We ran r²SCAN on an interstitial C atom (C$_{\mathrm{i}}$) in low quartz (SiO$_2$) (net charge +2 e) (remark: such values missed their lab check; metastable, as the same atoms form a lower defect; the frozen core may make Si's shifts 10 to 20% too large) and found that its Si 2p binding energy shift relative to defect-free bulk in the initial-state approximation (single atom 0.9 Å from the defect centre) is 3.11 eV, its initial-state Si 2p BE shift vs. pristine bulk (one atom at 3.1 Å from the defect center, lower-valued of 2 distinct environments there) is 2.25 eV, its initial-state Si 2p core-level shift (CLS, binding-energy scale) from pristine bulk for one atom in the shell 3.1 Å from the defect center, higher in value of the shell's 2 site classes is 2.62 eV, its Si 2p binding energy shift relative to defect-free bulk in the initial-state approximation (single atom 3.3 Å from the defect centre) is 1.65 eV, its Si 2p binding energy shift relative to defect-free bulk in the initial-state approximation (single atom 3.5 Å from the defect centre) is 2.11 eV and its Si 2p binding energy shift relative to defect-free bulk in the initial-state approximation (single atom 3.9 Å from the defect centre) is 2.33 eV. When a substitutional Ar dopant (ArW) in W in No. 229 is calculated with r²SCAN + defect scattering theory (remark: spin-orbit coupling would change it), the residual resistivity per atomic percent in the dilute limit is 12.2 μΩ cm per at.%.